Calculated properties

[r²SCAN+rVV10] lithium niobate-type MgTiO3: elastic constant C13 = 102.8 GPa, elastic constant C33 = 287.6 GPa, elastic constant C44 = 81.90 GPa, Poisson's ratio (Hill average) = 0.282, longitudinal speed of sound in a polycrystal = 8.792 km/s, transverse speed of sound in a polycrystal = 4.843 km/s [measured: MgTiO3 (ilmenite structure, R-3): longitudinal speed of sound = 8.38 km/s (polycrystal), transverse speed of sound = 4.49 km/s (polycrystal)]
[PBEsol] Pb2HfTiO6 [P4mm]: elastic constant C13 = 88.76 GPa, elastic constant C33 = 149.0 GPa, elastic constant C44 = 33.45 GPa, Poisson's ratio (Hill average) = 0.321, longitudinal speed of sound in a polycrystal = 4.669 km/s, transverse speed of sound in a polycrystal = 2.397 km/s
[revPBE] CdTe [P6_3/mmc]: elastic constant C13 = 32.28 GPa, elastic constant C33 = 70.34 GPa, elastic constant C44 = 2.74 GPa
[PBEsol] MgGeSSe [R3m]: elastic constant C13 = 42.87 GPa, elastic constant C33 = 103.3 GPa, elastic constant C44 = 44.58 GPa
[PBE] Zr2CN [P4/mmm]: elastic constant C13 = 107.0 GPa, elastic constant C33 = 497.6 GPa, elastic constant C44 = 160.1 GPa, Drude plasma energy (mean over directions) = 5.988 eV, Drude plasma energy (in the basal plane) = 5.851 eV, Drude plasma energy (along c) = 6.254 eV
[PBE] CSi7 [I-42m]: elastic constant C13 = 70.93 GPa, elastic constant C33 = 182.6 GPa, elastic constant C44 = 91.75 GPa, Poisson's ratio (Hill average) = 0.216, Vickers hardness (empirical estimate) = 11.45 GPa, longitudinal speed of sound in a polycrystal = 9.162 km/s
[GFN1-xTB (tight binding)] Cu2HgCl4 [I-42m] (remark: doubtful: it relaxed to a cell whose proportions differ from the given one's by over 8%): elastic constant C13 = 14.57 GPa, elastic constant C33 = 27.55 GPa, elastic constant C44 = 8.42 GPa, Poisson's ratio (Hill average) = 0.324
[PBE] Ge3C [R3m]: elastic constant C13 = 36.50 GPa, elastic constant C33 = 200.8 GPa, elastic constant C44 = 54.62 GPa, Poisson's ratio (Hill average) = 0.235, Vickers hardness (empirical estimate) = 7.936 GPa, longitudinal speed of sound in a polycrystal = 5.358 km/s
[r²SCAN+D3(BJ)] HfZrS4 [P3m1]: elastic constant C13 = 9.38 GPa, elastic constant C33 = 36.32 GPa, elastic constant C44 = 7.02 GPa, Poisson's ratio (Hill average) = 0.246
[LDA] Li5InN2Te [P4/mmm]: elastic constant C13 = 25.92 GPa, elastic constant C33 = 149.6 GPa, elastic constant C44 = 15.59 GPa
[PBE] MgInAlO4 [R3m]: elastic constant C13 = 107.3 GPa, elastic constant C33 = 255.3 GPa, elastic constant C44 = 70.66 GPa, Poisson's ratio (Hill average) = 0.314, longitudinal speed of sound in a polycrystal = 7.206 km/s, transverse speed of sound in a polycrystal = 3.751 km/s
[PBE+D3(BJ)] PtTe2 [P-3m1]: elastic constant C13 = 47.29 GPa, elastic constant C33 = 79.34 GPa, elastic constant C44 = 45.27 GPa, Poisson's ratio (Hill average) = 0.262
[PBE] Zr2Zn [I4/mmm]: elastic constant C13 = 90.08 GPa, elastic constant C33 = 109.7 GPa, elastic constant C44 = 66.94 GPa, Drude plasma energy (mean over directions) = 4.197 eV, Drude plasma energy (in the basal plane) = 4.463 eV, Drude plasma energy (along c) = 3.607 eV
[PBEsol] TiWN [P3m1]: elastic constant C13 = 190.6 GPa, elastic constant C33 = 469.4 GPa, elastic constant C44 = 128.1 GPa, Drude plasma energy (mean over directions) = 5.435 eV, Drude plasma energy (in the basal plane) = 5.293 eV, Drude plasma energy (along c) = 5.709 eV
[PBE] Mg3Cd3S5Se [P3m1]: elastic constant C13 = 37.05 GPa, elastic constant C33 = 82.92 GPa, elastic constant C44 = 15.86 GPa
[PBEsol] ScYAl2O6 [P-3m1]: elastic constant C13 = 151.6 GPa, elastic constant C33 = 295.1 GPa, elastic constant C44 = 133.4 GPa, Poisson's ratio (Hill average) = 0.292, longitudinal speed of sound in a polycrystal = 8.650 km/s, transverse speed of sound in a polycrystal = 4.692 km/s
[PBE+D3] ordered AlSe0.5S0.5 [R3m]: elastic constant C13 = 11.42 GPa, elastic constant C33 = 40.05 GPa, elastic constant C44 = 9.21 GPa
[PBE] B4SbAs2P [P-42m]: elastic constant C13 = 65.02 GPa, elastic constant C33 = 250.3 GPa, elastic constant C44 = 135.2 GPa, Poisson's ratio (Hill average) = 0.149, Vickers hardness (empirical estimate) = 17.58 GPa, longitudinal speed of sound in a polycrystal = 7.529 km/s
[PBEsol] MgCdZnSe3 [P3m1]: elastic constant C13 = 36.52 GPa, elastic constant C33 = 90.80 GPa, elastic constant C44 = 15.09 GPa, Poisson's ratio (Hill average) = 0.350, longitudinal speed of sound in a polycrystal = 4.035 km/s, transverse speed of sound in a polycrystal = 1.940 km/s
[r2SCAN] Sc2AlN3 [R3]: elastic constant C13 = 130.5 GPa, elastic constant C33 = 139.8 GPa, elastic constant C44 = 132.7 GPa, Poisson's ratio (Hill average) = 0.315, longitudinal speed of sound in a polycrystal = 8.258 km/s, transverse speed of sound in a polycrystal = 4.291 km/s
[PBE] MgZnSe2 [P3m1]: elastic constant C13 = 31.36 GPa, elastic constant C33 = 91.51 GPa, elastic constant C44 = 16.13 GPa
[PBEsol] ordered Sc0.8In0.2N [R-3m]: elastic constant C13 = 100.8 GPa, elastic constant C33 = 407.2 GPa, elastic constant C44 = 121.1 GPa, Poisson's ratio (Hill average) = 0.225, longitudinal speed of sound in a polycrystal = 8.610 km/s, transverse speed of sound in a polycrystal = 5.130 km/s
[GFN1-xTB (tight binding)] ordered CuCl0.5I0.5 [P3m1]: elastic constant C13 = 39.55 GPa, elastic constant C33 = 83.62 GPa, elastic constant C44 = 11.00 GPa
[PBE+U] La2PbZrO6 [R-3]: elastic constant C13 = 37.99 GPa, elastic constant C33 = 116.5 GPa, elastic constant C44 = 37.02 GPa, Poisson's ratio (Hill average) = 0.288, longitudinal speed of sound in a polycrystal = 4.671 km/s, transverse speed of sound in a polycrystal = 2.548 km/s